Computed values

| Compound | Case | Functional | Remark | log10 of the ratio of the uptake rate on Cu(111) to that on SiOCH at 250 °C | log10 of the ratio of the uptake rate on Cu(111) to that on SiOCH at 350 °C |
|---|---|---|---|---|---|
| clean Cu(111) vs. SiOCH modelled as methylated a-SiO2 with 2.8 Si-CH3/nm² and 1.4 OH/nm² | initial uptake of bis(ethylcyclopentadienyl)ruthenium after the inhibitor (tert-butyl)(dimethylamino)dimethylsilane (100 Pa; a layer with a one-molecule gap in each cell wherever it stays, which leaves SiOCH with none), at 10 Pa precursor | transition-state theory on r2SCAN+rVV10 (no better than guessing on published processes) | this method missed its lab check on sticking probabilities; first steps on ideal surfaces, not a film's selectivity; one patch of a glass that a learned potential made; the slab may have a lower form; this approach missed its lab check on selectivity; uptake on Cu(111) may be too high; uptake on SiOCH may be too high | 15.8 | 12.6 |